Simulation summary

formula	symmetry	case	theory	remark	result
MgCd2O3	P-3m1	hole transport	r2SCAN with spin–orbit coupling	The undoped crystal's own electrons and holes change the coefficient by 10 μV/K or more up to 10¹⁸ per cm³ at 900 K, and the second set's often at heavier doping and lower temperature too. Those values hang on the gap, and on giving electrons and holes the same relaxation time. r2SCAN usually makes a gap too narrow. HSE06 gives these bands a gap of 2.08 eV	Seebeck coefficient at 300 K (doping 1e+18 per cm³) 784 μV/K; Seebeck coefficient at 300 K (doping 1e+19 per cm³) 586 μV/K; Seebeck coefficient at 300 K (doping 1e+20 per cm³) 388 μV/K; Seebeck coefficient at 300 K (doping 1e+21 per cm³) 195 μV/K
Y2Pt2O7	Fd-3m	holes	r2SCAN with spin–orbit coupling	The holes are so heavy that they may hop rather than move in bands, which the calculation assumes	Seebeck coefficient at 300 K (doping 1e+18 per cm³) 773 μV/K; Seebeck coefficient at 300 K (doping 1e+19 per cm³) 575 μV/K; Seebeck coefficient at 300 K (doping 1e+20 per cm³) 377 μV/K; Seebeck coefficient at 300 K (doping 1e+21 per cm³) 187 μV/K
Y3NTe3	P21/c	electrons	r2SCAN with spin–orbit coupling	-	Seebeck coefficient at 300 K (doping 1e+18 per cm³) -565 μV/K; Seebeck coefficient at 300 K (doping 1e+19 per cm³) -368 μV/K; Seebeck coefficient at 300 K (doping 1e+20 per cm³) -182 μV/K; Seebeck coefficient at 300 K (doping 1e+21 per cm³) -58 μV/K
PtGeSe	Pca21	hole transport	HSE06 with spin–orbit coupling	-	Seebeck coefficient at 300 K (doping 1e+18 per cm³) 466 μV/K; Seebeck coefficient at 300 K (doping 1e+19 per cm³) 282 μV/K; Seebeck coefficient at 300 K (doping 1e+20 per cm³) 156 μV/K; Seebeck coefficient at 300 K (doping 1e+21 per cm³) 55 μV/K
KAs4O6I	P6/mmm	hole transport	r2SCAN with spin–orbit coupling	-	Seebeck coefficient at 300 K (doping 1e+18 per cm³) 605 μV/K; Seebeck coefficient at 300 K (doping 1e+19 per cm³) 408 μV/K; Seebeck coefficient at 300 K (doping 1e+20 per cm³) 217 μV/K; Seebeck coefficient at 300 K (doping 1e+21 per cm³) 64 μV/K
sodium hydrogen fluoride (NaHF2)	R-3m	CB electrons	r2SCAN with spin–orbit coupling	-	Seebeck coefficient at 300 K (doping 1e+18 per cm³) -433 μV/K; Seebeck coefficient at 300 K (doping 1e+19 per cm³) -240 μV/K; Seebeck coefficient at 300 K (doping 1e+20 per cm³) -84 μV/K
zirconium(IV) molybdate (ZrMo2O8)	C2/c	CB electrons	r2SCAN with spin–orbit coupling	-	Seebeck coefficient at 300 K (doping 1e+18 per cm³) -585 μV/K; Seebeck coefficient at 300 K (doping 1e+19 per cm³) -388 μV/K; Seebeck coefficient at 300 K (doping 1e+20 per cm³) -204 μV/K; Seebeck coefficient at 300 K (doping 1e+21 per cm³) -75 μV/K
beta-mercury(II) iodate	-	hole transport	r2SCAN with spin–orbit coupling	-	Seebeck coefficient at 300 K (doping 1e+18 per cm³) 594 μV/K; Seebeck coefficient at 300 K (doping 1e+19 per cm³) 396 μV/K; Seebeck coefficient at 300 K (doping 1e+20 per cm³) 205 μV/K; Seebeck coefficient at 300 K (doping 1e+21 per cm³) 55 μV/K
AgCuInGaTe4	I-4	hole transport	r2SCAN with spin–orbit coupling	The undoped crystal's own electrons and holes change the coefficient by 10 μV/K or more up to 10¹⁸ per cm³ at 600 K and up to 10¹⁹ at 900 K, and the second set's often at heavier doping and lower temperature too. Those values, of which some even have their sign reversed, hang on the gap, and on giving electrons and holes the same relaxation time. r2SCAN usually makes a gap too narrow. HSE06 gives these bands a gap of 0.90 eV	Seebeck coefficient at 300 K (doping 1e+18 per cm³) 420 μV/K; Seebeck coefficient at 300 K (doping 1e+19 per cm³) 238 μV/K; Seebeck coefficient at 300 K (doping 1e+20 per cm³) 96 μV/K; Seebeck coefficient at 300 K (doping 1e+21 per cm³) 32 μV/K
SrLa2Se4	I-42d	hole transport	r2SCAN with spin–orbit coupling	-	Seebeck coefficient at 300 K (doping 1e+18 per cm³) 505 μV/K; Seebeck coefficient at 300 K (doping 1e+19 per cm³) 311 μV/K; Seebeck coefficient at 300 K (doping 1e+20 per cm³) 151 μV/K; Seebeck coefficient at 300 K (doping 1e+21 per cm³) 73 μV/K
Ba2SrO3	Immm	hole transport	HSE06 with spin–orbit coupling	-	Seebeck coefficient at 300 K (doping 1e+18 per cm³) 691 μV/K; Seebeck coefficient at 300 K (doping 1e+19 per cm³) 493 μV/K; Seebeck coefficient at 300 K (doping 1e+20 per cm³) 300 μV/K; Seebeck coefficient at 300 K (doping 1e+21 per cm³) 116 μV/K
CaMoN3	C2/m	holes	r2SCAN with spin–orbit coupling	The undoped crystal's own electrons and holes change the coefficient by 10 μV/K or more up to 10¹⁹ per cm³ at 900 K, and the second set's often at heavier doping and lower temperature too. Those values hang on the gap, and on giving electrons and holes the same relaxation time. r2SCAN usually makes a gap too narrow. HSE06 gives these bands a gap of 1.73 eV	Seebeck coefficient at 300 K (doping 1e+18 per cm³) 779 μV/K; Seebeck coefficient at 300 K (doping 1e+19 per cm³) 581 μV/K; Seebeck coefficient at 300 K (doping 1e+20 per cm³) 382 μV/K; Seebeck coefficient at 300 K (doping 1e+21 per cm³) 183 μV/K